Simulation summary

MgTiCuIn, thin (110)-oriented layer, ~11 Å thick, outermost In replaced by Ga | HSEsol | net spin moment: 0.29 μB per atom
NiAg2Cu4 (R3m), (11-20) surface, 5.3 Å film | WC | net spin moment: 0.06 μB per atom
BaFe2H6, thin (10-11)-oriented layer, film thickness ~9 Å, plane indexed on the ordered lattice, F replacing the outermost H atoms | PBEsol | net spin moment: 0.61 μB per atom
Mo2VSe6 (Cm) | LDA | net spin moment: 0.05 μB per atom
CuO2Br, thin (11-20)-oriented layer, thickness t ≈ 9 Å (ordered-cell indices) | rVV10 | net spin moment: 0.10 μB per atom
LaYCu4O8 (I-4) | BLYP (remark: doubtful: the run may have ended in a false, metastable or unconverged electronic or spin state) | net spin moment: 0.00 μB per atom
Mn2Ga2Ge (P-3m1), (10-10) face, film 10.6 angstroms in thickness | HSE06 | net spin moment: 1.33 μB per atom
LiCrSe2, (11-20) film, about 7 Å thick ({110} on the underlying cubic axes), with Na for the outermost Li | HSEsol | net spin moment: 0.75 μB per atom
Fe2Co3Pt5 (P4/mmm) | r2SCAN | net spin moment: 1.44 μB per atom
Heusler FeCo2Ga, (110) face, film 6.0 angstroms in thickness | r2SCAN | net spin moment: 1.49 μB per atom
TaFeGe (Pnma), (010) face, film 3.8 angstroms in thickness | r2SCAN | net spin moment: 0.62 μB per atom
IrCoGa2 (P4/mmm), (110) surface, 6.3 Å film | r2SCAN | net spin moment: 0.37 μB per atom